Relaxed structures from a DFT study of a Ga vacancy near the interface of Al2O3 on As-terminated In0.5Ga0.5As(001)

They can include metastable forms and reference structures, such as a clean host or a free molecule. Learned potentials proposed many of the starting structures, and made any amorphous part.

A periodic cell (Al58As56Ga23H4In24O81, charge -3), relaxed in r2SCAN:
246
Lattice="11.849 0 0 0 11.7451 0 -0.5169 -0.4714 31.2563" pbc="T T T"
As 3.938 4.511 0.076
As 8.283 7.821 0.187
As 1.034 0.695 0.252
As 7.91 2.051 0.27
H 5.038 5.535 0.31
As 10.702 4.749 0.381
As 0.68 6.475 0.516
As 3.584 9.294 0.644
As 9.741 9.752 0.594
Ga 2.769 11.419 1.635
In 11.713 2.602 1.656
In 5.774 2.984 1.735
In 5.836 8.374 1.673
Ga 9.101 5.96 1.77
Ga 8.646 11.699 1.834
Ga 2.572 5.613 1.923
In 11.746 8.612 1.929
As 6.841 5.298 2.339
As 4.21 1.28 3.073
As 9.87 1.523 3.228
As 7.263 10.067 3.187
As 1.357 4.036 3.332
As 4.014 7.139 3.308
As 1.398 10.182 3.344
As 10.186 7.248 3.513
In 11.484 -0.041 4.576
Ga 2.854 2.681 4.684
In 5.75 5.704 4.695
Ga 2.691 8.628 4.74
In 5.798 11.645 4.735
Ga 8.678 8.716 4.753
In 11.618 5.514 4.876
As 7.509 1.407 6.028
As 1.389 1.268 6.134
As 9.827 4.059 6.076
As 4.128 10.121 6.136
As 4.224 4.139 6.175
As 1.394 7.109 6.207
As 7.339 7.18 6.191
As 10.056 10.165 6.201
In 11.598 2.824 7.524
In 5.842 2.619 7.591
Ga 2.813 5.649 7.587
Ga 8.77 5.661 7.584
In 11.636 8.623 7.621
In 5.728 8.662 7.62
Ga 2.753 11.558 7.604
Ga 8.606 11.628 7.573
As 4.136 1.276 9.105
As 10.065 1.29 9.055
As 1.409 4.211 9.06
As 7.326 4.238 9.087
As 4.139 7.138 9.072
As 10.027 7.18 9.128
As 1.407 10.086 9.106
As 7.339 10.122 9.113
In 11.649 -0.156 10.522
Ga 2.773 2.765 10.521
Ga 8.727 2.779 10.488
In 5.714 5.679 10.549
In 11.639 5.668 10.518
Ga 2.77 8.582 10.528
Ga 8.681 8.667 10.579
In 5.749 11.573 10.58
As 1.383 1.342 12.003
As 7.369 1.371 12.019
As 10.078 4.175 12.047
As 1.368 7.128 12.016
As 7.291 7.176 12.029
As 4.174 10.02 12.003
As 4.116 4.214 12.066
As 10.08 10.143 12.056
Ga 2.788 -0.188 13.309
Ga 8.663 5.674 13.398
Ga 8.761 -0.045 13.473
In 5.794 2.81 13.535
Ga 2.674 5.639 13.489
In -0.185 8.626 13.495
In -0.166 2.763 13.591
In 5.742 8.606 13.592
As 4.139 1.223 14.8
As 1.426 10.216 14.837
As 9.968 7.114 14.877
As 7.416 10.242 14.893
As 3.999 7.087 14.962
As 7.319 4.386 15.062
As 10.129 1.317 15.156
As 1.388 4.212 15.162
Ga 2.847 8.835 16.296
Ga 8.788 8.757 16.313
In 5.632 -0.233 16.362
Ga 2.782 2.488 16.424
Ga 8.698 2.9 16.459
In 11.526 5.765 16.48
In 5.533 5.695 16.58
In -0.094 11.488 16.62
As 0.744 7.954 17.53
As 6.582 7.961 17.522
H 8.42 0.307 17.753
As 2.11 0.561 17.812
As 7.317 1.348 17.777
As 4.559 3.489 17.787
As 10.633 9.443 17.944
As 4.671 9.591 17.89
As 9.977 4.521 18.264
H 1.052 7.646 18.984
Al 3.001 3.981 19.439
O 9.626 -0.209 19.758
O 1.405 4.699 19.752
O 6.889 5.916 19.837
Al -0.173 3.788 19.87
Al 6.929 7.868 19.908
O 0.002 2.001 19.977
Al 8.643 5.729 19.985
Al 1.574 1.092 20.09
Al 7.484 1.766 20.193
O 6.959 9.643 20.186
O 4.542 0.402 20.315
O 8.78 7.509 20.406
Al 10.417 1.084 20.52
O 9.145 2.362 20.544
O 3.824 5.201 20.549
Al 8.348 10.697 20.52
O 2.74 2.531 20.649
Al 5.637 10.855 20.607
Al 4.515 2.026 20.723
O 6.133 2.831 20.708
Al 5.48 5.776 20.879
O 7.143 0.192 20.957
Al 2.135 5.879 21.034
O 5.462 7.545 21.085
O 1.135 -0.076 21.297
O 2.643 7.559 21.388
O 11.15 3.906 21.599
O 8.745 4.986 21.619
O 0.395 6.425 21.595
Al 9.855 8.274 21.659
O -0.296 8.931 21.834
O 9.141 9.901 21.886
Al 9.346 3.355 22.041
Al 4.151 8.356 22.003
O 4.747 10.071 22.002
O 10.51 0.773 22.298
O 6.242 5.159 22.405
Al 1.095 7.897 22.37
Al 0.654 10.441 22.384
O 4.426 2.705 22.47
Al 6.191 3.356 22.464
O 2.005 4.808 22.494
Al 0.2 5.024 22.636
O 7.811 2.582 22.668
Al 2.728 3.238 22.741
Al 7.926 5.927 22.934
O 9.298 7.193 22.985
O 1.953 9.439 23.015
Al 9.739 10.877 23.237
O 1.244 2.478 23.292
Al 11.425 1.881 23.351
Al 4.806 11.011 23.572
O 5.899 0.78 23.745
O 10.119 3.04 23.698
O 4.111 7.743 23.7
O 11.412 10.739 23.833
O 8.477 0.06 24.022
Al 7.474 1.52 24.045
O 3.543 0.546 24.101
O 1.242 7.349 24.064
O 7.097 7.105 24.204
O 6.119 3.176 24.307
O -0.4 5.214 24.312
Al 4.645 1.969 24.448
O 8.311 4.882 24.398
O 6.147 10.041 24.358
O 9.063 9.47 24.521
O 3.239 3.323 24.601
Al 8.819 7.746 24.62
Al 2.593 8.603 24.561
Al 5.4 7.2 24.77
O 3.783 9.997 24.829
Al 9.969 4.336 24.939
O 0.017 1.393 24.993
Al 7.722 10.477 24.962
Al 6.684 4.629 25.134
Al 1.543 2.405 25.205
O 5.124 5.497 25.256
Al 0.812 6.152 25.303
Al -0.121 -0.277 25.42
Al 3.039 -0.274 25.666
O 7.881 1.685 25.838
Al 3.597 4.642 25.807
O 2.468 5.922 25.904
O 9.596 6.972 25.928
O 1.381 10.752 25.918
Al 5.333 9.863 25.987
O 0.978 3.692 26.219
O 2.483 1.323 26.268
O 4.948 2.003 26.262
O 5.334 8.105 26.291
O 2.269 8.457 26.317
O 10.326 0.085 26.488
O 9.857 3.475 26.474
Al 9.507 1.698 26.649
O 7.123 10.251 26.587
Al 6.548 2.343 26.826
O 6.819 4.106 26.777
O 0.29 6.792 26.852
O 4.439 11.137 26.857
Al 10.562 7.601 27.25
O 11.164 9.297 27.238
Al 1.163 9.577 27.347
O 3.492 3.874 27.437
Al 2.127 6.987 27.483
Al 3.495 2.053 27.553
Al 1.119 3.684 27.959
Al 5.203 7.628 28.033
Al 10.644 10.856 28.005
O 3.841 6.529 28.218
O 8.538 8.461 28.24
Al 7.738 10.002 28.245
O 9.371 1.948 28.408
Al 9.703 3.717 28.387
Al 6.767 4.892 28.369
O 6.611 6.631 28.394
O 0.489 11.165 28.351
O 6.884 2.028 28.478
O 1.853 2.142 28.59
O 1.658 5.364 28.631
Al 4.763 11.221 28.639
O -0.469 4.105 28.677
O 1.783 8.464 28.657
O 4.707 9.172 28.739
O 9.057 11.133 28.714
O 8.478 4.949 28.755
O 10.394 6.759 28.823
O 4.464 1.343 28.888
Al 3.617 4.902 28.983
O 6.564 11.144 28.99
Al 8.505 6.896 29.105
O 5.421 4.136 29.199
O 2.988 11.034 29.156
Al 7.965 0.796 29.265
Al 1.577 0.472 29.371
Al -0.073 5.726 29.392
Al 3.077 9.277 29.606
Al 5.633 2.391 29.773
H 9.778 9.551 30.473

A periodic cell (Al58As56Ga23H4In24O81, net moment 1 μB), relaxed in r2SCAN:
246
Lattice="11.849 0 0 0 11.7451 0 -0.5169 -0.4714 31.2563" pbc="T T T"
As 4.145 4.484 0.038
As 8.187 7.86 0.177
As 0.968 0.671 0.299
As 10.701 4.776 0.298
As 7.631 1.968 0.395
H 5.282 5.432 0.401
As 0.707 6.449 0.425
As 3.502 9.42 0.658
As 9.668 9.786 0.665
In 5.829 8.691 1.47
In 11.822 2.724 1.551
Ga 9.041 6.01 1.622
Ga 2.667 5.51 1.733
Ga 2.795 11.566 1.72
In 11.74 8.544 1.846
Ga 8.414 11.713 1.815
In 7.329 3.983 2.296
As 4.32 1.46 2.866
As 4.198 7.051 2.993
As 10.128 1.248 3.175
As 7.232 10.054 3.238
As 1.473 4.011 3.269
As 1.466 10.039 3.256
As 10.133 7.184 3.423
In 5.65 5.4 4.418
In 5.53 11.597 4.497
Ga 2.904 2.497 4.57
As 8.646 2.627 4.624
Ga 2.834 8.469 4.595
In 11.708 5.515 4.651
Ga 8.63 8.58 4.728
In 11.642 11.406 4.703
As 7.238 6.94 5.974
As 1.46 1.136 6.095
As 7.331 1.112 6.103
As 4.16 4.033 6.091
As 10.066 4.04 6.134
As 1.458 7.019 6.103
As 4.155 9.993 6.084
As 10.04 9.981 6.182
Ga 2.818 5.553 7.543
Ga 8.621 5.593 7.535
In 5.742 8.482 7.524
In -0.113 2.575 7.594
In 5.773 2.658 7.603
In 11.7 8.49 7.586
Ga 2.784 11.413 7.582
Ga 8.73 11.451 7.628
As 4.165 1.152 9.047
As 1.427 4.136 9.029
As 4.135 7.041 9.017
As 10.039 7.03 9.013
As 7.32 9.982 9.027
As 10.074 1.189 9.06
As 7.329 4.152 9.075
As 1.417 9.984 9.072
Ga 2.799 2.666 10.489
Ga 8.727 2.687 10.502
In 5.697 5.615 10.549
In 11.628 5.564 10.509
Ga 2.78 8.487 10.511
Ga 8.697 8.55 10.51
In -0.174 11.473 10.539
In 5.767 11.455 10.556
As 1.396 1.269 11.964
As 7.361 1.274 11.979
As 4.123 4.114 12.025
As 10.077 4.083 12.023
As 1.363 7.044 11.968
As 7.304 7.103 11.98
As 4.178 9.931 11.965
As 10.069 10.03 12
Ga 2.803 11.485 13.285
Ga 8.765 -0.133 13.447
Ga 8.662 5.598 13.379
In 5.8 2.726 13.532
Ga 2.674 5.553 13.458
In -0.183 8.546 13.475
In -0.158 2.68 13.587
In 5.758 8.538 13.576
As 4.134 1.158 14.781
As 9.964 7.046 14.839
As 1.412 10.164 14.784
As 4.004 7.014 14.9
As 7.41 10.187 14.867
As 7.31 4.327 15.03
As 10.117 1.244 15.125
As 1.381 4.154 15.127
Ga 2.85 8.78 16.223
Ga 8.777 8.691 16.285
Ga 2.78 2.436 16.415
In 5.631 11.467 16.363
Ga 8.689 2.851 16.454
In 11.518 5.712 16.467
In 5.524 5.654 16.568
In -0.09 11.434 16.607
As 0.75 7.906 17.473
As 6.578 7.922 17.501
H 8.414 0.272 17.768
As 2.104 0.509 17.797
As 7.308 1.311 17.782
As 4.537 3.477 17.758
As 4.634 9.528 17.824
As 10.627 9.386 17.896
As 9.962 4.505 18.253
H 1.071 7.613 18.925
Al 3.003 4 19.438
O 9.646 -0.209 19.748
O 1.404 4.718 19.752
O 6.881 5.947 19.842
Al -0.167 3.796 19.869
Al 6.92 7.898 19.908
O 0.004 2.01 19.962
Al 8.635 5.76 19.989
Al 1.57 1.092 20.081
Al 7.471 1.783 20.21
O 6.947 9.681 20.164
O 4.574 0.403 20.309
O 8.775 7.543 20.41
Al 10.414 1.099 20.512
O 9.135 2.377 20.536
O 3.822 5.226 20.539
Al 8.361 10.714 20.517
O 2.75 2.526 20.594
Al 4.502 2.022 20.745
O 6.113 2.842 20.71
Al 5.675 10.893 20.691
Al 5.473 5.812 20.886
O 7.173 0.213 21.002
Al 2.133 5.909 21.035
O 5.458 7.583 21.092
O 1.142 -0.058 21.31
O 2.644 7.584 21.422
O 11.149 3.92 21.596
O 8.746 5.018 21.623
O 0.391 6.457 21.595
Al 9.851 8.306 21.675
O -0.303 8.956 21.865
O 9.13 9.932 21.903
Al 9.333 3.376 22.031
Al 4.153 8.384 22.03
O 4.756 10.104 22.05
O 10.507 0.803 22.293
O 6.235 5.19 22.41
Al 1.088 7.915 22.405
Al 0.643 10.468 22.403
O 4.408 2.73 22.479
Al 6.177 3.388 22.465
O 1.995 4.833 22.496
Al 0.186 5.056 22.627
O 7.795 2.618 22.673
Al 2.733 3.286 22.792
Al 7.92 5.964 22.939
O 9.289 7.232 23.002
O 1.932 9.463 23.057
Al 11.421 1.911 23.348
O 1.25 2.504 23.319
Al 9.718 10.925 23.251
Al 4.796 11.053 23.616
O 10.102 3.06 23.686
O 4.113 7.79 23.736
O 5.892 0.821 23.783
O 11.398 10.796 23.854
O 8.484 0.133 24.065
O 3.538 0.601 24.146
Al 7.459 1.581 24.079
O 1.247 7.343 24.098
O 7.089 7.149 24.212
O 6.114 3.215 24.319
O 11.435 5.239 24.31
O 8.309 4.923 24.407
O 6.141 10.096 24.409
Al 4.649 2.014 24.488
O 9.036 9.534 24.545
O 3.249 3.383 24.629
Al 8.791 7.809 24.623
Al 2.587 8.63 24.58
Al 5.408 7.257 24.803
Al 9.96 4.353 24.907
O 3.764 10.049 24.873
O -0.018 1.47 25.024
Al 7.713 10.558 25.01
Al 6.691 4.66 25.149
Al 1.521 2.471 25.216
O 5.147 5.548 25.302
Al 0.839 6.105 25.329
Al -0.146 -0.21 25.434
Al 3.014 -0.213 25.696
Al 3.62 4.696 25.834
O 7.849 1.722 25.905
O 2.514 5.999 25.937
O 9.543 7.071 25.97
Al 5.317 9.941 26.025
O 1.353 10.838 25.971
O 0.994 3.818 26.199
O 2.458 1.401 26.293
O 4.946 2.078 26.316
O 5.344 8.181 26.322
O 2.233 8.527 26.336
O 10.31 0.136 26.525
O 9.859 3.52 26.46
O 7.096 10.388 26.644
Al 9.493 1.747 26.661
O 6.85 4.142 26.794
Al 6.541 2.389 26.927
O 0.299 6.787 26.885
O 4.406 11.205 26.907
Al 10.608 7.652 27.206
O 11.15 9.352 27.257
Al 1.143 9.644 27.365
O 3.449 3.942 27.478
Al 2.168 7.064 27.479
Al 3.477 2.123 27.565
Al 1.155 3.776 27.951
Al 10.611 10.907 28.031
Al 5.235 7.717 28.054
O 3.863 6.632 28.244
Al 9.716 3.821 28.326
Al 7.685 10.173 28.311
O 9.353 2.059 28.425
Al 6.787 4.947 28.363
O 6.636 6.692 28.393
O 8.416 8.624 28.385
O 0.453 11.207 28.414
O 1.81 2.208 28.624
O 6.855 2.171 28.627
O -0.461 4.228 28.622
O 1.691 5.451 28.648
Al 4.747 -0.415 28.682
O 1.778 8.527 28.677
O 8.499 5.041 28.758
O 10.361 6.89 28.81
O 4.722 9.254 28.791
O 9.05 11.262 28.786
O 4.421 1.427 28.912
Al 3.637 5.012 29.009
Al 8.463 6.992 29.041
O 6.54 11.305 29.085
O 5.422 4.246 29.185
O 2.969 11.114 29.217
Al 8.019 0.976 29.336
Al -0.052 5.864 29.259
Al 1.54 0.535 29.384
Al 3.074 9.348 29.598
Al 5.485 2.513 29.859
H 9.576 9.589 30.506

A periodic cell (Al58As56Ga23H4In24O81, charge +1), relaxed in r2SCAN:
246
Lattice="11.849 0 0 0 11.7451 0 -0.5169 -0.4714 31.2563" pbc="T T T"
As 4.166 4.475 0.03
As 8.188 7.886 0.157
As 0.97 0.661 0.295
As 7.611 1.796 0.315
As 10.719 4.814 0.304
H 5.311 5.406 0.404
As 0.745 6.467 0.406
As 3.501 9.422 0.657
As 9.703 9.781 0.659
In 0.006 2.733 1.527
In 5.842 8.73 1.456
Ga 9.129 6.153 1.64
Ga 2.687 5.485 1.729
Ga 2.813 11.585 1.713
In 11.805 8.57 1.821
Ga 8.473 11.67 1.845
In 7.867 3.838 1.968
As 4.328 1.482 2.862
As 4.201 7.082 2.982
As 10.125 1.29 3.187
As 1.463 4.029 3.274
As 1.475 10.082 3.266
As 7.216 10.078 3.253
As 10.192 7.266 3.461
In 5.51 11.623 4.517
Ga 2.892 2.504 4.552
As 8.596 2.647 4.632
Ga 2.816 8.508 4.616
In 11.712 5.532 4.676
Ga 8.646 8.656 4.73
In 11.65 11.444 4.725
In 5.42 5.768 4.825
As 7.306 1.125 6.127
As 1.464 1.172 6.115
As 10.038 4.061 6.125
As 1.455 7.04 6.125
As 7.306 7.053 6.084
As 4.149 10.015 6.106
As 4.108 4.007 6.165
As 10.046 10.026 6.206
In 11.716 2.599 7.604
Ga 2.779 5.575 7.607
Ga 8.639 5.598 7.598
In 11.697 8.516 7.612
In 5.734 8.565 7.612
Ga 2.777 11.438 7.607
In 5.78 2.667 7.659
Ga 8.73 11.488 7.658
As 4.129 7.064 9.044
As 10.044 7.058 9.043
As 4.155 1.167 9.076
As 10.071 1.219 9.084
As 1.393 4.152 9.063
As 7.323 4.176 9.113
As 1.413 10.009 9.092
As 7.33 10.039 9.08
Ga 2.787 2.684 10.515
Ga 8.727 2.709 10.537
Ga 2.772 8.511 10.54
Ga 8.696 8.574 10.549
In 5.687 5.642 10.588
In 11.617 5.591 10.556
In 5.758 11.491 10.611
In 11.67 11.494 10.564
As 1.39 1.286 11.984
As 7.361 1.303 12.013
As 4.114 4.13 12.043
As 1.361 7.069 11.993
As 7.3 7.125 12.005
As 4.174 9.944 11.991
As 10.068 10.052 12.025
As 10.071 4.103 12.054
Ga 2.796 11.5 13.306
Ga 8.655 5.618 13.408
Ga 8.763 -0.113 13.477
Ga 2.669 5.572 13.48
In -0.187 8.567 13.505
In -0.161 2.694 13.613
In 5.794 2.751 13.562
In 5.754 8.553 13.609
As 4.129 1.171 14.79
As 1.41 10.182 14.806
As 4 7.025 14.921
As 9.961 7.064 14.858
As 7.407 10.203 14.886
As 10.116 1.258 15.146
As 1.379 4.171 15.141
As 7.306 4.346 15.052
Ga 2.844 8.79 16.244
Ga 8.774 8.707 16.306
Ga 2.774 2.449 16.422
In 5.622 11.482 16.377
Ga 8.689 2.868 16.472
In 11.516 5.724 16.481
In 5.516 5.662 16.591
In -0.094 11.446 16.631
As 0.748 7.914 17.487
As 6.572 7.93 17.504
H 8.41 0.277 17.759
As 2.111 0.52 17.803
As 7.305 1.317 17.78
As 4.539 3.47 17.764
As 4.634 9.539 17.836
As 10.627 9.396 17.916
As 9.961 4.498 18.247
H 1.075 7.624 18.939
Al 2.999 3.992 19.438
O 9.63 -0.219 19.735
O 1.398 4.705 19.743
O 6.873 5.936 19.831
Al -0.17 3.78 19.861
Al 6.915 7.888 19.908
O 0.001 1.994 19.957
Al 8.627 5.749 19.979
Al 1.57 1.083 20.088
Al 7.467 1.775 20.207
O 6.939 9.669 20.161
O 4.558 0.397 20.297
O 8.768 7.53 20.402
Al 10.407 1.085 20.498
O 9.133 2.367 20.521
O 3.817 5.215 20.537
Al 8.348 10.705 20.512
O 2.743 2.528 20.627
Al 4.504 2.014 20.739
O 6.109 2.84 20.699
Al 5.658 10.881 20.669
Al 5.468 5.8 20.88
O 7.157 0.204 20.989
Al 2.126 5.898 21.03
O 5.453 7.57 21.087
O 1.144 -0.074 21.307
O 2.635 7.571 21.417
O 11.144 3.906 21.585
O 8.74 5.004 21.609
O 0.384 6.442 21.588
Al 9.847 8.294 21.664
O -0.307 8.941 21.86
O 9.126 9.92 21.89
Al 9.329 3.362 22.015
Al 4.144 8.371 22.02
O 4.74 10.092 22.03
O 10.501 0.785 22.278
O 6.232 5.18 22.404
Al 1.079 7.895 22.405
Al 0.644 10.449 22.393
O 4.416 2.709 22.478
Al 6.177 3.379 22.455
O 1.989 4.815 22.486
Al 0.183 5.04 22.617
O 7.791 2.598 22.653
Al 2.724 3.255 22.741
Al 7.919 5.952 22.924
O 9.288 7.216 22.991
O 1.925 9.441 23.056
Al 9.722 10.915 23.233
Al 11.417 1.894 23.331
O 1.245 2.483 23.299
Al 4.788 11.036 23.595
O 10.095 3.04 23.67
O 4.109 7.772 23.727
O 5.888 0.798 23.777
O 11.4 10.788 23.84
O 8.48 0.114 24.045
O 3.531 0.584 24.127
Al 7.455 1.562 24.059
O 1.242 7.318 24.099
O 7.09 7.131 24.208
O 6.119 3.197 24.309
O 11.433 5.22 24.3
O 8.309 4.908 24.39
O 6.132 10.067 24.38
Al 4.643 2.001 24.461
O 9.039 9.515 24.532
O 3.241 3.365 24.61
Al 8.793 7.792 24.612
Al 2.584 8.607 24.571
Al 5.406 7.24 24.789
Al 9.957 4.338 24.882
O 3.759 10.032 24.859
O -0.024 1.467 25.015
Al 7.704 10.533 24.975
Al 6.691 4.65 25.129
Al 1.525 2.466 25.191
O 5.145 5.531 25.291
Al 0.843 6.067 25.327
Al -0.138 -0.217 25.413
Al 3.01 -0.228 25.676
Al 3.62 4.675 25.813
O 7.854 1.706 25.886
O 2.521 5.985 25.934
O 9.542 7.051 25.963
Al 5.31 9.922 25.997
O 1.351 10.824 25.966
O 0.996 3.814 26.183
O 2.451 1.387 26.275
O 4.944 2.06 26.297
O 5.339 8.164 26.312
O 2.231 8.511 26.329
O 9.863 3.506 26.436
O 10.316 0.116 26.504
Al 9.504 1.728 26.624
O 7.091 10.365 26.611
O 6.855 4.129 26.776
Al 6.542 2.375 26.896
O 0.303 6.75 26.894
O 4.4 11.184 26.89
Al 10.614 7.632 27.188
O 11.155 9.328 27.243
Al 1.145 9.627 27.353
Al 3.479 2.104 27.538
O 3.453 3.923 27.464
Al 2.178 7.05 27.464
Al 1.154 3.754 27.936
Al 5.236 7.701 28.042
Al 10.614 10.884 28.001
O 3.864 6.618 28.242
Al 9.716 3.805 28.28
Al 6.787 4.928 28.344
Al 7.681 10.15 28.271
O 9.354 2.041 28.393
O 6.637 6.673 28.392
O 8.408 8.604 28.376
O 0.448 11.185 28.412
O 1.806 2.19 28.61
O 6.854 2.157 28.603
O -0.466 4.21 28.615
O 1.698 5.421 28.645
O 8.501 5.018 28.747
O 1.777 8.507 28.672
O 9.05 11.233 28.75
Al 4.743 11.306 28.657
O 10.357 6.876 28.797
O 4.721 9.235 28.791
O 4.415 1.406 28.893
Al 3.631 4.995 28.991
Al 8.466 6.969 29.01
O 6.54 11.285 29.043
O 5.424 4.228 29.173
Al -0.045 5.856 29.217
O 2.967 11.096 29.209
Al 8.025 0.945 29.273
Al 1.54 0.519 29.362
Al 3.073 9.331 29.586
Al 5.48 2.496 29.815
H 9.545 9.643 30.495

A periodic cell (Al58As56Ga23H4In24O81, charge -3), relaxed in r2SCAN:
246
Lattice="11.849 0 0 0 11.7451 0 -0.5169 -0.4714 31.2563" pbc="T T T"
As 0.96 0.736 0.224
As 7.925 2.069 0.242
As 4.101 4.656 0.174
As 8.122 7.78 0.211
As 10.627 4.797 0.403
H 5.21 5.676 0.373
As 0.65 6.473 0.542
As 3.491 9.358 0.634
As 9.631 9.703 0.625
In 11.685 2.66 1.646
In 5.789 8.717 1.622
Ga 2.66 11.463 1.639
Ga 8.659 0.009 1.828
In 5.76 2.993 1.823
Ga 8.89 5.916 1.804
Ga 2.603 5.657 1.923
In 11.658 8.58 1.95
As 4.14 1.27 3.06
As 7.522 4.356 3.144
As 9.935 1.492 3.248
As 4.164 7.154 3.199
As 7.288 10.166 3.228
As 1.374 4.069 3.311
As 1.389 10.115 3.325
As 10.093 7.201 3.5
In 5.791 5.655 4.605
In 11.52 11.654 4.584
In 5.762 -0.036 4.745
Ga 2.835 2.691 4.688
Ga 2.795 8.611 4.689
Ga 8.66 8.706 4.774
In 11.61 5.524 4.853
As 7.508 1.446 6.021
As 1.379 1.27 6.136
As 9.837 4.063 6.074
As 4.212 4.173 6.149
As 1.425 7.122 6.145
As 4.136 10.137 6.134
As 7.295 7.177 6.178
As 10.042 10.167 6.201
In 11.597 2.829 7.53
Ga 8.59 -0.101 7.564
In 5.828 2.658 7.572
Ga 2.803 5.652 7.564
Ga 8.758 5.676 7.56
In 11.657 8.624 7.583
In 5.721 8.667 7.622
Ga 2.748 11.567 7.601
As 4.139 1.289 9.091
As 10.055 1.296 9.051
As 1.409 4.221 9.056
As 7.324 4.254 9.079
As 4.123 7.143 9.062
As 10.037 7.187 9.098
As 1.403 10.089 9.095
As 7.335 10.13 9.106
In 11.643 -0.153 10.513
Ga 2.773 2.773 10.512
Ga 8.718 2.787 10.48
In 5.706 5.691 10.538
In 11.631 5.673 10.507
Ga 2.763 8.586 10.522
Ga 8.69 8.672 10.558
In 5.744 11.583 10.571
As 1.38 1.347 11.992
As 7.363 1.377 12.014
As 10.072 4.181 12.039
As 1.36 7.132 12.01
As 7.293 7.185 12.013
As 4.169 10.027 11.994
As 10.078 10.145 12.05
As 4.115 4.221 12.06
Ga 2.784 -0.182 13.302
Ga 8.656 5.68 13.389
Ga 8.757 -0.042 13.464
In 5.79 2.816 13.531
Ga 2.671 5.644 13.482
In -0.19 8.629 13.492
In -0.17 2.768 13.581
In 5.742 8.612 13.578
As 4.135 1.227 14.797
As 1.424 10.22 14.832
As 9.963 7.116 14.873
As 7.413 10.245 14.888
As 3.999 7.093 14.953
As 10.126 1.321 15.148
As 7.316 4.391 15.058
As 1.384 4.215 15.155
Ga 2.847 8.838 16.291
Ga 8.784 8.759 16.309
In 5.628 -0.231 16.356
Ga 2.777 2.492 16.42
Ga 8.695 2.902 16.452
In 11.522 5.766 16.475
In 5.528 5.7 16.574
In -0.098 11.49 16.614
As 0.742 7.956 17.524
As 6.58 7.962 17.524
H 8.418 0.31 17.75
As 2.105 0.564 17.809
As 7.314 1.351 17.772
As 4.552 3.495 17.785
As 10.63 9.444 17.939
As 4.671 9.595 17.889
As 9.975 4.521 18.264
H 1.05 7.647 18.978
Al 2.996 3.977 19.441
O 9.619 -0.214 19.759
O 1.4 4.695 19.757
O 6.884 5.911 19.839
Al -0.178 3.783 19.872
Al 6.923 7.862 19.91
O -0.003 1.996 19.979
Al 8.64 5.724 19.985
Al 1.569 1.086 20.089
Al 7.477 1.762 20.189
O 6.953 9.635 20.193
O 4.533 0.395 20.322
O 8.775 7.503 20.41
Al 10.41 1.08 20.518
O 9.138 2.357 20.543
Al 8.342 10.691 20.521
O 2.734 2.526 20.65
O 3.819 5.194 20.555
Al 5.629 10.848 20.608
Al 4.506 2.02 20.726
O 6.125 2.824 20.709
Al 5.476 5.769 20.881
O 7.135 0.187 20.953
Al 2.129 5.872 21.039
O 5.456 7.538 21.088
O 1.134 -0.084 21.297
O 2.636 7.551 21.396
O 11.146 3.898 21.603
O 8.741 4.981 21.62
O 0.388 6.419 21.603
Al 9.852 8.267 21.662
O -0.3 8.924 21.841
O 9.138 9.895 21.886
Al 9.341 3.349 22.04
Al 4.146 8.348 22.007
O 4.741 10.064 22.006
O 10.506 0.77 22.297
O 6.238 5.153 22.408
Al 1.089 7.888 22.38
Al 0.653 10.434 22.384
O 4.418 2.698 22.475
Al 6.185 3.35 22.464
O 1.996 4.8 22.501
Al 0.192 5.018 22.641
O 7.805 2.577 22.666
Al 2.722 3.232 22.748
Al 7.923 5.923 22.934
O 9.297 7.186 22.99
O 1.946 9.43 23.023
Al 9.738 10.87 23.234
O 1.242 2.466 23.302
Al 11.42 1.875 23.354
Al 4.801 11.004 23.575
O 5.893 0.774 23.741
O 10.112 3.033 23.699
O 4.107 7.737 23.706
O 11.411 10.74 23.831
O 8.472 0.047 24.015
Al 7.471 1.508 24.036
O 3.538 0.54 24.108
O 1.237 7.337 24.074
O 7.095 7.099 24.209
O 6.113 3.17 24.306
O 11.445 5.204 24.32
Al 4.64 1.963 24.447
O 8.308 4.878 24.399
O 6.144 10.037 24.362
O 9.064 9.462 24.523
O 3.234 3.318 24.609
Al 8.819 7.739 24.627
Al 2.588 8.595 24.568
Al 5.398 7.196 24.775
O 3.779 9.989 24.836
Al 9.962 4.327 24.94
O 0.004 1.397 25.005
Al 7.722 10.468 24.964
Al 6.679 4.625 25.128
Al 1.538 2.401 25.215
O 5.121 5.492 25.26
Al 0.811 6.136 25.315
Al -0.124 -0.279 25.419
Al 3.035 -0.28 25.673
O 7.887 1.677 25.825
Al 3.598 4.635 25.817
O 2.467 5.915 25.919
O 9.59 6.97 25.942
O 1.375 10.744 25.916
Al 5.333 9.859 25.99
O 0.98 3.691 26.233
O 2.477 1.317 26.28
O 4.944 1.994 26.261
O 5.329 8.101 26.296
O 2.257 8.447 26.322
O 10.319 0.066 26.485
O 9.853 3.469 26.475
Al 9.511 1.688 26.642
O 7.124 10.242 26.59
Al 6.55 2.329 26.808
O 6.818 4.093 26.767
O 0.289 6.765 26.873
O 4.439 11.132 26.86
Al 10.565 7.576 27.266
O 11.154 9.276 27.253
Al 1.153 9.569 27.347
O 3.5 3.872 27.449
Al 2.124 6.979 27.495
Al 3.498 2.051 27.56
Al 1.114 3.682 27.974
Al 5.197 7.622 28.037
Al 10.639 10.844 28.004
O 3.834 6.524 28.227
O 8.49 8.446 28.285
Al 7.722 9.996 28.256
O 0.485 11.157 28.343
O 9.386 1.932 28.402
Al 9.698 3.704 28.388
Al 6.761 4.87 28.358
O 6.595 6.606 28.389
O 6.9 2.005 28.452
O 1.862 2.147 28.605
Al 4.761 11.223 28.642
O 11.372 4.099 28.686
O 1.665 5.338 28.672
O 1.774 8.458 28.659
O 4.695 9.163 28.748
O 9.054 11.114 28.714
O 8.467 4.934 28.754
O 10.369 6.749 28.843
O 4.47 1.343 28.896
Al 3.625 4.9 28.999
O 6.553 11.133 28.996
Al 8.468 6.874 29.118
O 2.981 11.041 29.145
O 5.429 4.107 29.199
Al 7.986 0.788 29.265
Al 1.565 0.471 29.369
Al -0.097 5.709 29.426
Al 3.065 9.285 29.594
Al 5.673 2.366 29.761
H 9.645 9.423 30.48
